DFT results

tetragonal Mo4C (P4/nmm) / r²SCAN / atomic volume: 13.5 Å^3/atom
triclinic CoSc2ZrO6 (P1) / r2SCAN+U / atomic volume: 11.8 Å^3/atom
hexagonal Nb2MoO6 (P63/mcm) / r²SCAN / atomic volume: 11.5 Å^3/atom
NaFe4In2SbO12 (Pmma) / r2SCAN+U / theoretical density: 5.59 g/cc
orthorhombic Zr2Re2OsZn(001) (Cmcm) / r²SCAN / surface energy γ: 2.27 J/m²
Ti2MnCo (Fm-3m) / r²SCAN / incompressibility: 186 GPa
Pt2O3 (Cmce) / r²SCAN / atomic volume: 11.3 Å^3/atom
Fe5Pd (P4/mmm) / r²SCAN (remark: the magnetic order is undecided) / total magnetic moment per atom: 2.29 Bohr magnetons per atom